Computed values

Task: estimate the r2SCAN+D3(BJ) result for Ag<sub>6</sub>Ge<sub>2</sub>O<sub>7</sub> [P2<sub>1</sub>, monoclinic] (+2% uniaxial strain parallel to [001]).
Answer: theoretical bandgap energy 0.19 eV